DFT results

| crystal | case | functional | remark | vacancy-mediated migration barrier into an adjacent Ta vacancy [eV] |
|---|---|---|---|---|
| Sb at an Ta site in a-Ta₅₀N₃₂O₁₈ | averaged over sites | r2SCAN meta-GGA | not checked against measurements; a learned potential made the glass; other atoms move most in some hops; only 2 sites gave a value; sites were chosen for an easy hop of the host's atom | 1.49 |